Relaxed structures from a DFT study of the reaction GeH2(g) + H* → GeH3* (insertion in a surface bond) at a surface Sn atom next to Ge on H-covered Ge(001)-2×1

They can include metastable forms and reference structures, such as a clean host or a free molecule. Learned potentials proposed many of the starting structures, and made any amorphous part.

A slab (Ge112H50Sn), relaxed in r2SCAN+rVV10 with the first 64 atoms held:
163
Lattice="16.001 0 0 0 16.001 0 0 0 27.5" pbc="T T F"
H 2 0.829 6
H 6 0.829 6
H 10.001 0.829 6
H 14.001 0.829 6
H 2 3.171 6
H 6 3.171 6
H 10.001 3.171 6
H 14.001 3.171 6
H 2 4.829 6
H 6 4.829 6
H 10.001 4.829 6
H 14.001 4.829 6
H 2 7.171 6
H 6 7.171 6
H 10.001 7.171 6
H 14.001 7.171 6
H 2 8.83 6
H 6 8.83 6
H 10.001 8.83 6
H 14.001 8.83 6
H 2 11.172 6
H 6 11.172 6
H 10.001 11.172 6
H 14.001 11.172 6
H 2 12.83 6
H 6 12.83 6
H 10.001 12.83 6
H 14.001 12.83 6
H 2 15.172 6
H 6 15.172 6
H 10.001 15.172 6
H 14.001 15.172 6
Ge 2 2 7
Ge 6 2 7
Ge 10.001 2 7
Ge 14.001 2 7
Ge 2 6 7
Ge 6 6 7
Ge 10.001 6 7
Ge 14.001 6 7
Ge 2 10.001 7
Ge 6 10.001 7
Ge 10.001 10.001 7
Ge 14.001 10.001 7
Ge 2 14.001 7
Ge 6 14.001 7
Ge 10.001 14.001 7
Ge 14.001 14.001 7
Ge 0 2 8.414
Ge 4 2 8.414
Ge 8.001 2 8.414
Ge 12.001 2 8.414
Ge 0 6 8.414
Ge 4 6 8.414
Ge 8.001 6 8.414
Ge 12.001 6 8.414
Ge 0 10.001 8.414
Ge 4 10.001 8.414
Ge 8.001 10.001 8.414
Ge 12.001 10.001 8.414
Ge 0 14.001 8.414
Ge 4 14.001 8.414
Ge 8.001 14.001 8.414
Ge 12.001 14.001 8.414
Ge 4.028 -0.001 9.82
Ge 7.967 0.001 9.822
Ge 15.971 0.001 9.823
Ge 4.025 3.998 9.819
Ge 7.972 4.001 9.826
Ge 12.033 4.001 9.822
Ge 15.972 3.999 9.822
Ge 4.031 8.001 9.825
Ge 7.967 8 9.826
Ge 12.031 8.003 9.824
Ge 15.969 8 9.825
Ge 4.028 12.002 9.82
Ge 7.972 12 9.826
Ge 12.029 12 9.825
Ge 15.971 12.002 9.821
Ge 12.039 15.999 9.815
Ge 10.009 15.995 11.132
Ge 2 0.002 11.153
Ge 1.999 3.999 11.154
Ge 10.006 4.01 11.155
Ge 1.999 7.998 11.153
Ge 10 8.007 11.153
Ge 1.999 12.001 11.151
Ge 10.002 11.991 11.162
Ge 5.993 0.001 11.317
Ge 14.001 0 11.32
Ge 5.993 3.994 11.311
Ge 14.003 3.997 11.317
Ge 5.998 7.999 11.327
Ge 13.999 8 11.324
Ge 5.995 12.007 11.314
Ge 14.002 12.003 11.316
Ge 2.004 2.001 12.52
Ge 10.012 1.991 12.492
Ge 2.001 5.998 12.519
Ge 10.005 6.014 12.523
Ge 1.997 10 12.513
Ge 9.994 9.992 12.541
Ge 2 14.002 12.514
Ge 10.003 14.005 12.508
Ge 5.982 1.999 12.779
Ge 14.001 1.999 12.783
Ge 5.973 5.984 12.775
Ge 14.003 5.992 12.781
Ge 5.985 10.013 12.777
Ge 14.003 10.007 12.78
Ge 5.995 14.005 12.781
Ge 14.003 14.002 12.781
Ge 8.115 1.949 14.028
Ge 8.087 5.964 14.041
Ge 0.116 1.999 14.072
Ge 3.88 2.003 14.092
Ge 11.88 1.994 14.07
Ge 0.115 5.998 14.072
Ge 3.875 5.992 14.091
Ge 11.892 6.002 14.082
Ge 0.116 10.001 14.074
Ge 3.875 10.001 14.075
Ge 11.895 10.002 14.082
Ge 8.087 10.064 14.079
Ge 0.118 14.002 14.074
Ge 3.88 14.002 14.076
Ge 8.118 14.024 14.062
Ge 11.884 14.004 14.068
Ge 8.735 3.956 15.226
Ge 0.75 0.001 15.336
Ge 8.754 0 15.336
Ge 11.247 -0.002 15.337
Ge 0.738 3.999 15.336
Ge 11.245 3.993 15.339
Ge 0.75 7.999 15.334
Ge 3.248 8 15.34
Ge 0.749 12.001 15.335
Ge 3.245 12.001 15.336
Ge 8.751 12.045 15.329
Ge 11.247 12.009 15.334
Ge 3.247 15.999 15.344
Ge 3.233 3.998 15.35
Ge 11.386 8.002 15.396
Sn 8.722 7.997 15.549
H 6.202 2.826 16.272
H 6.199 5.114 16.277
H 0.209 -0.001 16.776
H 8.197 0.022 16.768
H 11.784 0.003 16.778
H 0.186 3.998 16.772
H 3.735 3.998 16.81
H 8.264 3.979 16.839
H 11.735 3.985 16.797
H 0.211 7.999 16.774
H 3.783 8.005 16.782
H 12.076 7.996 16.771
H 0.212 12.001 16.776
H 3.781 12 16.778
H 8.213 12.038 16.77
H 11.777 12.019 16.779
H 3.782 15.995 16.786
H 8.084 7.977 17.145
Ge 6.547 3.969 17.317

A slab (Ge112H50Sn), relaxed in r2SCAN+rVV10 with the first 64 atoms held:
163
Lattice="16.001 0 0 0 16.001 0 0 0 27.5" pbc="T T F"
H 2 0.829 6
H 6 0.829 6
H 10.001 0.829 6
H 14.001 0.829 6
H 2 3.171 6
H 6 3.171 6
H 10.001 3.171 6
H 14.001 3.171 6
H 2 4.829 6
H 6 4.829 6
H 10.001 4.829 6
H 14.001 4.829 6
H 2 7.171 6
H 6 7.171 6
H 10.001 7.171 6
H 14.001 7.171 6
H 2 8.83 6
H 6 8.83 6
H 10.001 8.83 6
H 14.001 8.83 6
H 2 11.172 6
H 6 11.172 6
H 10.001 11.172 6
H 14.001 11.172 6
H 2 12.83 6
H 6 12.83 6
H 10.001 12.83 6
H 14.001 12.83 6
H 2 15.172 6
H 6 15.172 6
H 10.001 15.172 6
H 14.001 15.172 6
Ge 2 2 7
Ge 6 2 7
Ge 10.001 2 7
Ge 14.001 2 7
Ge 2 6 7
Ge 6 6 7
Ge 10.001 6 7
Ge 14.001 6 7
Ge 2 10.001 7
Ge 6 10.001 7
Ge 10.001 10.001 7
Ge 14.001 10.001 7
Ge 2 14.001 7
Ge 6 14.001 7
Ge 10.001 14.001 7
Ge 14.001 14.001 7
Ge 0 2 8.414
Ge 4 2 8.414
Ge 8.001 2 8.414
Ge 12.001 2 8.414
Ge 0 6 8.414
Ge 4 6 8.414
Ge 8.001 6 8.414
Ge 12.001 6 8.414
Ge 0 10.001 8.414
Ge 4 10.001 8.414
Ge 8.001 10.001 8.414
Ge 12.001 10.001 8.414
Ge 0 14.001 8.414
Ge 4 14.001 8.414
Ge 8.001 14.001 8.414
Ge 12.001 14.001 8.414
Ge 4.031 0 9.821
Ge 7.967 0.001 9.82
Ge 12.036 0 9.819
Ge 15.972 0.001 9.821
Ge 4.026 3.997 9.817
Ge 7.971 4.001 9.824
Ge 12.03 4.001 9.824
Ge 15.972 3.999 9.819
Ge 4.034 8.001 9.826
Ge 7.969 8.002 9.827
Ge 12.026 8.001 9.829
Ge 15.969 8.001 9.822
Ge 4.03 12.002 9.82
Ge 7.973 11.999 9.825
Ge 12.03 11.999 9.825
Ge 15.973 12.002 9.819
Ge 2.001 -0.001 11.149
Ge 10.003 0.002 11.137
Ge 1.999 3.999 11.148
Ge 2 8.001 11.15
Ge 2.001 12.001 11.149
Ge 10.001 4.009 11.158
Ge 9.994 8.004 11.166
Ge 10.002 11.992 11.161
Ge 14.005 0.002 11.316
Ge 5.992 3.989 11.308
Ge 14.005 3.995 11.312
Ge 6.004 8.001 11.33
Ge 14.001 7.999 11.321
Ge 5.997 12.006 11.314
Ge 14.006 12.006 11.313
Ge 5.999 15.999 11.318
Ge 2.001 1.999 12.511
Ge 10.005 1.998 12.505
Ge 1.994 6 12.511
Ge 9.985 6.008 12.537
Ge 1.999 10.001 12.513
Ge 10.001 9.996 12.549
Ge 2.002 14.001 12.512
Ge 10.002 14.007 12.502
Ge 5.998 1.995 12.78
Ge 14.004 2 12.779
Ge 5.979 5.98 12.768
Ge 14.009 5.991 12.773
Ge 5.993 10.015 12.782
Ge 14.018 10.009 12.773
Ge 6.002 14.002 12.783
Ge 14.006 14.005 12.776
Ge 0.118 2 14.07
Ge 3.882 1.999 14.072
Ge 8.121 1.973 14.06
Ge 11.886 2.001 14.066
Ge 8.074 5.916 14.072
Ge 0.117 6 14.073
Ge 3.874 5.996 14.07
Ge 11.897 5.99 14.066
Ge 0.122 10.001 14.077
Ge 3.879 10.003 14.074
Ge 11.918 10.037 14.081
Ge 8.095 10.072 14.091
Ge 0.119 14.001 14.071
Ge 3.883 14 14.073
Ge 8.125 14.018 14.065
Ge 11.886 14.011 14.053
Ge 0.752 0 15.332
Ge 3.247 -0.001 15.333
Ge 11.256 0.001 15.327
Ge 8.753 3.947 15.33
Ge 0.749 3.999 15.333
Ge 3.244 3.998 15.333
Ge 11.248 3.996 15.334
Ge 0.748 7.999 15.337
Ge 3.246 7.999 15.33
Ge 0.75 12.003 15.337
Ge 3.245 12.002 15.336
Ge 8.767 12.049 15.345
Ge 11.263 12.032 15.344
Ge 8.763 15.998 15.331
Ge 11.346 8.024 15.357
Sn 8.684 7.98 15.545
H 12.332 7.629 16.644
H 0.215 -0.001 16.773
H 3.783 0.001 16.775
H 8.221 0 16.77
H 0.211 3.998 16.774
H 3.782 4.002 16.774
H 8.213 3.96 16.771
H 11.782 3.996 16.776
H 0.215 7.997 16.778
H 3.786 7.996 16.771
H 0.212 12.003 16.777
H 3.783 12.003 16.777
H 8.227 12.045 16.784
H 11.815 12.073 16.775
H 11.797 15.997 16.767
H 8.153 7.977 17.178
H 13.441 9.162 17.692
Ge 11.884 8.961 17.809
H 11.925 7.67 18.706
